Computed values

Q: What does r²SCAN give for the (100) surface of Y2Hf4Ga3N3 (Cmcm)?
A: The surface energy is 1.77 J/m².

Task: estimate the r²SCAN result for a (001)-oriented surface of Ca₂MgPd₁₃Si₂ (calcium magnesium palladium silicide) (I4mm).
Answer: surface energy 1.33 J/m²

Task: estimate the LDA result for a (011̄3)-oriented surface of Pt₂Ti₅N₄ (platinum titanium nitride) (P3̄m1).
Answer: surface energy 1.76 J/m²

Task: estimate the r²SCAN result for a (100)-oriented surface of NbVCo₂Si₂ (niobium vanadium cobalt silicide) (P4̄m2) (spin-paired calculation) (remark: may be polar).
Answer: surface energy 2.84 J/m²